{"formula": "InGaVF6 (0001) surface", "sg": "P312, No. 149", "case": "terminated by a half-occupied layer of In over 3 F, from the bulk band edges", "xc": "r2SCAN+U", "ionization energy [eV]": 4.3}
{"formula": "Ba2InAlSe5 (010) surface", "sg": "Cmc21, No. 36", "case": "terminated by Se over Se and Al, from the bulk band edges", "xc": "r2SCAN+rVV10", "ionization energy [eV]": 6.0}
{"formula": "K6CoS4 (10-10) surface", "sg": "P63mc, No. 186", "case": "terminated by K over 2 K, from the bulk band edges", "xc": "HSE06", "ionization energy [eV]": 3.1}
{"formula": "Ba7Zr(BO3)6 (11-20) surface", "sg": "R-3, No. 148", "case": "terminated by a half-occupied layer of Ba2O2 over Ba, from the bulk band edges", "xc": "HSE06", "ionization energy [eV]": 4.6}
{"formula": "Tl2Zr3OF12 (01-12) surface", "sg": "R-3m, No. 166", "case": "terminated by Tl2F2 over 2 F, Zr, F, TlF2 and F, from the bulk band edges", "xc": "HSE06", "ionization energy [eV]": 7.3}
{"formula": "Sr2Ga2O5 (100) surface", "sg": "Pbca, No. 61", "case": "terminated by a half-occupied layer of Sr2O2 over Ga, O, O, O, Ga, SrO, SrO, Ga, O, O, O, Ga, Sr2O2 and Ga, from the bulk band edges", "xc": "r2SCAN", "ionization energy [eV]": 5.2}
{"formula": "SrFe(PO4)F2", "sg": "P21/c", "case": "(010) surface, ending in O over Sr, from the bulk band edges", "xc": "HSE06", "ionization energy [eV]": 7.0}
{"formula": "SrMgCoF6", "sg": "P-31c", "case": "(10-11) surface, ending in F over F and Co, from the bulk band edges", "xc": "HSE06", "ionization energy [eV]": 6.8}
{"formula": "Nd2HgO4", "sg": "C2/m", "case": "(311) surface, ending in 0.5 O (out of NdO) over half a plane of Hg, O, NdO0.5 (out of NdO) and NdO, from the bulk band edges", "xc": "HSE06", "remark": "4f levels left out", "ionization energy [eV]": 6.4}
{"formula": "AgCuIn2Te2Se2 (20-1) surface", "sg": "C2, No. 5", "case": "terminated by CuInTe2 over Se, from the bulk band edges", "xc": "HSE06", "ionization energy [eV]": 5.5}
{"formula": "Ag2Te4O11 (100) surface", "sg": "P-1, No. 2", "case": "terminated by O (out of AgTeO4) over a half-occupied layer of Ag2Te2, O, O, AgTeO3 (out of AgTeO4) and 3 O, from the bulk band edges", "xc": "r2SCAN", "ionization energy [eV]": 6.1}
{"formula": "Ag2Al2Se3S (110) surface", "sg": "C2, No. 5", "case": "terminated by S over Al, from the bulk band edges", "xc": "r2SCAN", "ionization energy [eV]": 6.2}
{"formula": "Ti2Pt2GaBi (112) surface", "sg": "I-42d, No. 122", "case": "terminated by GaBi over Pt, from the bulk band edges", "xc": "r2SCAN", "ionization energy [eV]": 4.9}
{"formula": "HfSi2O6 (11-1) surface", "sg": "C2/c, No. 15", "case": "terminated by O over Si, from the bulk band edges", "xc": "r2SCAN", "ionization energy [eV]": 8.7}
{"formula": "Ca2Al2SiO7 (100) surface", "sg": "P21, No. 4", "case": "terminated by a half-occupied layer of Ca over Ca, from the bulk band edges", "xc": "HSE06", "ionization energy [eV]": 4.5}
{"formula": "Cd2ZnTe2Se (310) surface", "sg": "Cmc21, No. 36", "case": "terminated by CdTe over CdZnTeSe, from the bulk band edges", "xc": "HSE06", "ionization energy [eV]": 5.9}
{"formula": "Sr2PdO3 (110) surface", "sg": "Immm, No. 71", "case": "terminated by Sr2PdO2 over O, from the bulk band edges", "xc": "HSE06", "ionization energy [eV]": 3.8}
{"formula": "NaCuZr2F11 (010) surface", "sg": "P-1, No. 2", "case": "terminated by F over F, from the bulk band edges", "xc": "r2SCAN", "ionization energy [eV]": 8.4}
{"formula": "BaCu2Ge2O7 (011) surface", "sg": "Pnma, No. 62", "case": "terminated by a half-occupied layer of O over a half-occupied layer of O and Ge, from the bulk band edges", "xc": "HSE06", "ionization energy [eV]": 7.5}
{"formula": "CsSO3F (100) surface", "sg": "P21/c, No. 14", "case": "terminated by F over O, from the bulk band edges", "xc": "r2SCAN", "ionization energy [eV]": 7.2}
{"formula": "selenate jarosite KFe3(SeO4)2(OH)6 (01-12) surface", "case": "terminated by 2 O over 2 H, from the bulk band edges", "xc": "r2SCAN+U", "ionization energy [eV]": 7.0}
{"formula": "InAl3Sb4 (110) surface", "sg": "P-43m, No. 215", "case": "terminated by Al2Sb2 over InAlSb2, from the bulk band edges", "xc": "HSE06", "ionization energy [eV]": 5.2}
{"formula": "brannerite-type ZnV2O6 (100) surface", "case": "terminated by a half-occupied layer of Zn over O, from the bulk band edges", "xc": "HSE06", "ionization energy [eV]": 8.4}
{"formula": "Yb2(C2O4)(HPO3)2·4H2O", "sg": "P-1", "case": "(01-1) surface, ending in H over OH, from the bulk band edges", "xc": "r2SCAN", "ionization energy [eV]": 7.6}